Cu3AgZn2Zr2Se8 in C2 by HSE (remark: doubtful: it includes the strain energy of another functional's geometry) => energy of mixing from Cu2ZnZrSe4 and Ag2ZnZrSe4 in the Fmm2 structure 8.863 meV/atom